First-principles data

In the lab, RhAsSe (pyrite type, Pa-3) shows a density of 8.16 g/cm³ (298 K, X-ray density). When cubic RhAsSe [P2_13] is calculated with r²SCAN, the ρ_calc is 8.02 g cm⁻³ and the E_coh is 4.28 eV atom⁻¹.